Simulation summary

Calculations on In3Ge (I4/mmm) with DFT-r2SCAN yield an average DOS within approximately ±0.4 eV of the Fermi level of 0.415 states/eV per atom.
With DFT-HSE06, we obtain for Cu_{Ru} in Ru2Al3 (I4/mmm) (sublattice concentration 1/10) a substitution energy of 1.67 eV.
With DFT (LDA), we obtain for P_{S} (8-fold site) in Rb6HgS4 (P63mc) (sublattice concentration 1/16) (remark: doubtful: it includes the strain energy of another functional's geometry) a substitution energy of 3.33 eV.
Calculations on Hf4BN2 (Cmcm) with DFT-HSE06 (remark: doubtful: the average over energy may be far from the value at the Fermi level itself, and can even change the other way) yield an average DOS within approximately ±0.4 eV of the Fermi level of 0.259 states/eV per atom.
Calculations on the (110) PdCu2Al surface (F-43m) (film 4.2 angstroms in thickness) with TM (remark: doubtful: it includes the strain energy of another functional's geometry) yield a surface energy γ of 1.87 J/m².
With DFT-r2SCAN, we obtain for Sc2SbSe (C2/m) a B_0 of 76 GPa.
With DFT-r2SCAN, we obtain for Ni substituting for Pd in Sc2Pd2Ag (P4/mbm) (1 in 12) a cell length a of 7.389 Å, a lattice constant c of 3.335 Å, an average distance from the dopant site to its 9 nearest neighbors of 2.689 Å and a relative change in mean atomic volume of -1.076 %.
Calculations on a (10-11) slab of geikielite (magnesium titanium trioxide) (R-3) (film 12.5 angstroms in thickness) with r2SCAN+D3(BJ) yield an electron affinity (EA) of 2.71 eV.
Calculations on Ta6NbWC4N4 (Fmm2) with N12 (remark: doubtful: it includes the strain energy of another functional's geometry) yield a Ta3NbC2N2–Ta3WC2N2 mixing energy (Pmm2 endmembers as reference) of -2.758 meV per atom.
Calculations on the (10-10) RhPdAs surface (P-62m) (film 22.3 angstroms in thickness) with DFT-PBEsol yield an E_vac − E_F of 4.77 eV.
With DFT-r2SCAN, we obtain for Co2PtNiAl4 (R-3m) a cell length a of 4.124 Å and a lattice constant c of 20.25 Å.
With DFT-HSE06, we obtain for V_{Ag}[0] in RbLiAg2Br4 (I222) (32-atom supercell) a theoretical largest energy gap near the Fermi level of 2.970 eV and a theoretical energy gap between occupied and unoccupied states of 0.000 eV.
Calculations on BiAl2BO6 (C2) with DFT-PBEsol (remark: doubtful) yield a harmonic mean of the directional hole effective masses of 2.853 mₑ.
Calculations on AgSnBi (R-3m) with MACE-MPA-0 (machine-learned potential) yield a C44 of 16.59 GPa, a Poisson's ratio from the Hill-averaged bulk and shear moduli of 0.378, a longitudinal wave velocity of the polycrystalline aggregate of 2.191 km s⁻¹, a v_t (polycrystal) of 0.972 km s⁻¹ and a Debye temperature from elastic constants of 104.9 K.
With DFT-r2SCAN, we obtain for V2Ni13 (P-1) a ΔH_f of -0.08 eV/atom.
With DFT-HSE06, we obtain for the (10-10) Rh2Pt7 surface (P-31m) (film 4.1 angstroms in thickness) a theoretical electronic band gap of 0.00 eV.
With HSE06+D3(BJ), we obtain for TiSn2S2Te2Se2 (C2/m) a theoretical electronic band gap of 0.00 eV.
Calculations on the (101) PdAuIn4 surface (P4/mmm) (film 14.9 angstroms in thickness) with LDA (VWN) (remark: doubtful: it includes the strain energy of another functional's geometry) yield a surface energy γ of 0.86 J/m².
Calculations on Pt_{Mo}[0] in Mo2RhPt (P4/mmm) (relative to the pure elements, supercell of 32 atoms) with r2SCAN+rVV10+SOC yield a defect formation energy of 0.22 eV.
Calculations on Sn_{Sb} in RaCa2Sb2 (P-3m1) (sublattice concentration 1/12) with AM05 yield a cell spin magnetic moment of 1 Bohr magnetons and a largest atomic spin magnetic moment of 0.336 Bohr magnetons.
With TPSS, we obtain for V2TaNbO8 (Cmm2) an average DOS within approximately ±0.4 eV of the Fermi level of 0.280 states/eV per atom, a DOS spin polarization near E_F of 98.43 % and a largest atomic spin magnetic moment of 1.766 Bohr magnetons.
Calculations on a sheet of ZrSnSe4 (P21/m) (1 layer) with HSE06+D3 yield an electron affinity (EA) of 5.03 eV.
Calculations on Ga2BAs2Sb (Cm) with MS2 yield a theoretical largest energy gap near the Fermi level of 0.935 eV and a theoretical energy gap between occupied and unoccupied states of 0.935 eV.
With PET-OMat-S+D3(BJ) (machine-learned potential), we obtain for the (100) Ga3AlP3As surface (Pmm2) (film 9.7 angstroms in thickness) a surface energy γ of 1.01 J/m².